Calculated properties

Crystal & Symmetry & System & Theory & Work function [eV] \\
\hline
Sc$_{5}$C (scandium carbide) & R$\bar{3}$m & (11$\bar{2}$0) surface, film 8.1 angstroms in thickness & r2SCAN+D3(BJ) & 3.10 \\
Sc$_{4}$Rh$_{3}$Cu intermetallic & P4/mmm & (110) surface, film 11.2 angstroms in thickness & BEEF-vdW & 4.00 \\